{"formula": "MnTeS₂", "sg": "#166", "case": "-2% (0001) biaxial strain", "xc": "r2SCAN-L", "net spin moment [Bohr magnetons per atom]": 0.50}
{"formula": "Fe₅Ga", "sg": "#65", "xc": "r²SCAN", "net spin moment [Bohr magnetons per atom]": 2.18}
{"formula": "manganese aluminum (MnAl)", "sg": "#221", "case": "+2.4% (001) biaxial strain, out-of-plane dimension fixed", "xc": "MS1", "net spin moment [Bohr magnetons per atom]": 1.50}
{"formula": "K₂BaIrO₄", "sg": "#119", "xc": "r2SCAN0", "net spin moment [Bohr magnetons per atom]": 0.00}
{"formula": "TiOsFeAl", "sg": "#216", "case": "+2.4% (001) biaxial strain", "xc": "OFR2", "net spin moment [Bohr magnetons per atom]": 0.22}
{"formula": "Ni₇Mg", "sg": "#225", "case": "+0.5% (001) biaxial strain", "xc": "WC", "remark": "doubtful", "net spin moment [Bohr magnetons per atom]": 0.40}
{"formula": "Co5Pd", "sg": "P4/mmm", "case": "+3% biaxial strain in the (110) plane, other dimensions held", "xc": "PBEsol", "net spin moment [Bohr magnetons per atom]": 1.46}
{"formula": "Fe₃Ge", "sg": "#221", "case": "+3% (001) biaxial strain", "observed": "unstrained Fe3Ge (cubic, Pm-3m): saturation moment per atom 1.65 μB", "xc": "TM", "net spin moment [Bohr magnetons per atom]": 1.64}
{"formula": "Co₃Ni₃Cu", "sg": "#8", "case": "in the Co₃Pt₃Cu lattice", "xc": "HSE06", "net spin moment [Bohr magnetons per atom]": 1.35}
{"formula": "FeIrAs", "sg": "#189", "xc": "TM", "net spin moment [Bohr magnetons per atom]": 0.74}
{"formula": "wurtzite manganous sulfide", "case": "P = 1.5 GPa", "xc": "BLYP", "remark": "not the ground state", "net spin moment [Bohr magnetons per atom]": 2.48}
{"formula": "MgNiSn₂O₆", "sg": "#146", "case": "ferromagnetic (0001) planes stacked antiferromagnetically", "xc": "r²SCAN", "net spin moment [Bohr magnetons per atom]": 0.00}
{"formula": "CrTlF6", "sg": "R-3", "case": "on the lattice of MoTlF6", "xc": "HSE06", "net spin moment [Bohr magnetons per atom]": 0.12}
{"formula": "ferberite (ferrous tungstate)", "sg": "#13", "xc": "SCAN", "net spin moment [Bohr magnetons per atom]": 0.67}
{"formula": "Fe₃Ni₅", "sg": "#123", "case": "P = 9 GPa", "xc": "r²SCAN", "net spin moment [Bohr magnetons per atom]": 1.45}
{"formula": "CrFI₂", "sg": "#71", "xc": "TM", "net spin moment [Bohr magnetons per atom]": 0.75}